Q: What does r²SCAN give for AcRh2Sn [Cmcm]?
A: The density is 9.96 g/cm³, the energy above competing phases is -14 meV/atom, the cohesive energy is 5.13 eV/atom and the states at Fermi level is 0.53 per eV per atom.

Q: What does r²SCAN give for the rubidium lead titanium oxide Rb₂Pb₂Ti₂O₇ [P3̄m1]?
A: The density is 5.10 g/cm³, the energy above competing phases is -13 meV/atom and the cohesive energy is 5.21 eV/atom.

Task: estimate the r2SCAN+D4 result for the tantalum molybdenum sulfide Ta₃MoS₆ [P6₃22].
Answer: density 7.86 g/cm³, energy above competing phases 19 meV/atom and states at Fermi level 0.11 per eV per atom

Task: estimate the r²SCAN result for the platinum silver fluoride PtAg₂F [R3̄m].
Answer: density 12.19 g/cm³ and states at Fermi level 0.236 per eV per atom